DFT results

1. cubic Ca₂ReH₆ (space group Fm3̄m): r²SCAN ρ_calc 4.61 g cm⁻³, E_compound − E_competing phases 11 meV/atom, cohesive energy E_c 3.33 eV atom⁻¹, density of states at the Fermi energy 0.62 per eV per atom